First-principles data

We ran GFN1-xTB (tight binding) on C4 Si3 Ta1 [P3m1, No. 156] (remark: without LO-TO splitting) and found that its highest Γ-point phonon frequency is 786 cm⁻¹. When ε-TiH2 [I4/mmm] (+1% biaxial strain in the (110) plane) is calculated with PBEsol (remark: without LO-TO splitting), the highest Γ-point phonon frequency is 1363 cm⁻¹. When a sheet of SnSe is calculated with PW91 (remark: doubtful: the cell's symmetry or starting geometry may have kept it from a lower structure; without LO-TO splitting), the highest Γ-point phonon frequency is 195 cm⁻¹. When Na1 P1 Pd1 Se4 [I4/mcm, No. 140] is calculated with PET-OMAD-S (machine-learned potential) (remark: without LO-TO splitting), the highest Γ-point phonon frequency is 447 cm⁻¹. When C3 Ta1 Ti1 W1 [Imm2, No. 44] is calculated with MACE-MPA-0 (machine-learned potential) (remark: without LO-TO splitting), the highest Γ-point phonon frequency is 638 cm⁻¹. When L10 PtFe is calculated with EAM (force field) (remark: without LO-TO splitting), the highest Γ-point phonon frequency is 232 cm⁻¹. We ran MACE-MPA-0 (machine-learned potential) on Cl6 K3 P1 [Fm-3m, No. 225] (remark: without LO-TO splitting) and found that its highest Γ-point phonon frequency is 280 cm⁻¹. When alpha-cristobalite GeO<sub>2</sub> is calculated with PET-OMAD-S (machine-learned potential) (remark: without LO-TO splitting), the highest Γ-point phonon frequency is 903 cm⁻¹. In experiments on GeO2 (rutile, P42/mnm), the highest zone-centre phonon is 870 cm⁻¹ (B2g Raman).